Compound  Symmetry  System  Functional  Remark  Result  experimental value
NaMn₂(PO₄)(P₂O₇)  C2/c  -  DFT (r2SCAN)  -  ρ 3.39 g/cm³; E_compound − E_competing phases 15 meV/atom; cohesive energy per atom 5.20 eV/atom  -
CaSiO3  Pbca  -  HSE06 with spin-orbit coupling  -  computed band gap 6.56 eV  -
post-perovskite iron sesquioxide  -  -  r²SCAN+U  -  ΔH_f -1.53 eV/atom  Fe2O3 (hematite, R-3c): formation enthalpy -196.5 kcal/mol (298 K)
Pb₆S₅  C2/m  -  optB86b-vdW  -  ΔH_f -0.45 eV/atom  -
Cu2ZnSiTe4  I-4  -  r²SCAN's bands fitted to HSE06's (with spin-orbit coupling)  -  E_g of the adopted band structure in HSE06 with spin-orbit interaction 1.27 eV  -
RbMg₄Bi₃  P4/mmm  -  r²SCAN+rVV10  -  volume per atom 32.1 Å³/atom  -
AgZn2BO4  I-42m  -  HSE06, on the structure from r²SCANh  -  electronic contribution to the relative permittivity at the HSE06 level 3.91  -
Zr2Pd2Au  Cmcm  -  DFT (r2SCAN)  -  hyperbolic window width ΔE 0.00 eV; CIELAB chroma 4; L* colour parameter 71; CIELAB red–green component 3; CIELAB b* 2; lowest of the three principal plasma energies 3.31 eV  -
K2CrO3  C2/c  -  r²SCAN+U  -  elastic shear modulus 28 GPa; Young's modulus 73 GPa  -
HfS₅  Cmcm  -  vdW-DF3-opt2  -  total magnetic moment per atom 0.00 μB per atom  -
M-yttrium tantalate  C2/c  (010) surface  DFT (r2SCAN)  -  surface formation energy 0.80 J m-2  -
LiVF3  R3c  -  r²SCAN+U  without scattering by spins  κ_ph,a (300 K, r2SCAN+U BTE) 3.40 W/mK; κ_lat,b (300 K, BTE, r²SCAN+U) 3.40 W/mK; κ_L along c at 300 K (r2SCAN+U, phonon BTE) 3.74 W/mK; largest principal value of the r2SCAN+U BTE lattice thermal conductivity tensor at 300 K 3.74 W/mK; average κ_L at 300 K without isotope scattering (r2SCAN+U, phonon BTE) 3.52 W/mK  -
Co₃Be₂B  Cmcm  -  DFT (r2SCAN)  the magnetic order is undecided  total magnetic moment per atom 0.39 μB per atom  -
Sc₅AsTe₅  C2/m  -  DFT (r2SCAN)  -  unscreened plasma frequency ω_p from the r²SCAN functional 2.98 eV; r2SCAN resistivity of a square wire of width 8 nm at 300 K 56.9 uOhm cm; Ziman resistivity ρ_e-ph at T = 77 K (r²SCAN) 6.51 uOhm cm; τ_Drude (300 K, r2SCAN) 13.5 fs; phonon-limited (1/ρ)(dρ/dT) at T = 300 K from r2SCAN 0.362 % per K; r2SCAN electrical resistivity anisotropy ratio (max/min) 1.35  -
CdAlSbSe  R3m  -  hybrid DFT (HSE06)  -  computed direct band gap 1.24 eV  -
magnesium orthogermanate (Mg₂GeO₄)  R3̄  -  hybrid DFT (HSE06)  -  computed band gap 5.27 eV  Mg2GeO4 (spinel, Fd-3m): optical gap 5.1 eV (film, spectroscopic ellipsometry)
Nd3CuSi3  Imm2  -  DFT-PBEsol  -  ΔH_f -0.72 eV/atom  -
Al2Si4O10(O2)  P-1  -  r²SCAN+rVV10  -  ΔH_f -2.90 eV/atom  -
InAlS3  P61  -  DFT (r2SCAN)  -  optical dielectric constant calculated with r2SCAN 5.12  -
Ba₃Sc₂O₅Cl₂  I4/mmm  -  a photodiode's simulation (drift-diffusion, with HSE06's gap and AMSET on r²SCAN's bands)  -  bandwidth (BW) as a photodiode 2.53 GHz; bandwidth × quantum efficiency 2.53 GHz; photocurrent density at saturation 353.1 A/cm²; quantum efficiency at a wavelength of 193 nm 100 %  -
AgAuO₂  P2₁/c  temperature: 300  Boltzmann equation in the hybrid HSE06  -  average lattice thermal conductivity at 300 K from the Boltzmann transport equation (HSE06) 8.85 W/mK; LTC in the most thermally resistive direction at 300 K from the phonon Boltzmann equation at the HSE06 level 7.07 W/mK; max/min LTC anisotropy at 300 K (DFT-HSE06 + BTE) 1.70; average phonon linewidth-to-frequency ratio at 300 K from the Boltzmann transport equation with HSE06 1.21 %; relative coherence contribution to the lattice thermal conductivity at 300 K (BTE, HSE06) 1.25 %  -
K2NiF4-type CaNdAlO₄  I4mm  -  HSE06, without spin-orbit coupling  4f levels left out  computed photodiode band gap 4.61 eV  -
InGaAlSb3  Imm2  -  hybrid DFT (HSE06)  -  computed direct band gap 0.95 eV  -
Zn₂GeSiP₄  I4̄  -  r²SCANh  -  volume per atom 19.4 Å³/atom  -